{"compound": "Hf3SiN", "space_group": "Cmcm", "system": "(110) surface, 9.6 Å film", "method": "HSE06 hybrid DFT", "remark": "doubtful: it includes the strain energy of another functional's geometry", "E_surf [J m⁻²]": 2.41}
{"compound": "Si2C", "space_group": "P2/m", "system": "(010) surface, 7.7 Å film", "method": "r2SCAN meta-GGA", "E_surf [J m⁻²]": 1.95}
{"compound": "TaNb6Mo2", "space_group": "C2/m, monoclinic", "system": "(100)-oriented surface, 9.7 Å film", "method": "r2SCAN meta-GGA", "E_surf [J m⁻²]": 2.94}
{"compound": "Pb3SnS3Se", "space_group": "R3m, rhombohedral", "system": "(11-20)-oriented surface, 4.2 Å film", "method": "DFT-LDA", "remark": "doubtful: it includes the strain energy of another functional's geometry", "E_surf [J m⁻²]": 0.32}